Task: estimate the HSE06 hybrid DFT result for YGaTeO6 (P-31c, trigonal).
Answer: volume 12.2 Å³/atom

Q: What does r2SCAN meta-GGA give for Hf2C (R-3m, rhombohedral)?
A: The volume is 16.3 Å³/atom.

Q: What does r2SCAN meta-GGA give for Ti8C3N4 (I4/mmm, tetragonal)?
A: The volume is 10.3 Å³/atom.

Task: estimate the r2SCAN meta-GGA result for Mg2CdZnS4 (Pmn21, orthorhombic).
Answer: volume 22.5 Å³/atom

Task: estimate the r2SCAN+U result for PtCrSbO6 (P42nm, tetragonal).
Answer: volume 10.8 Å³/atom

Task: estimate the r2SCAN+rVV10 result for Zr3IrN (Cmcm, orthorhombic).
Answer: volume 16.8 Å³/atom

Q: What does r2SCAN+rVV10 give for Cu3TaTe2S2 (Cmm2, orthorhombic)?
A: The volume is 22.9 Å³/atom.

Q: What does r2SCAN+rVV10 give for Ba4Ta6O19 (I23, cubic)?
A: The volume is 15.1 Å³/atom.

Q: What does PBE0 give for WO2F (I4/mcm, tetragonal)?
A: The volume is 14.6 Å³/atom.

Q: What does rev-vdW-DF2 give for Pt2B (P63/mmc)?
A: The volume is 12.8 Å³/atom.

Task: estimate the r2SCAN+rVV10 result for Ni2SbTe (P-6m2, hexagonal).
Answer: volume 17.5 Å³/atom

Q: What does r2SCAN meta-GGA give for Th2Ga4Al3 (Cmce, orthorhombic)?
A: The volume is 20.0 Å³/atom.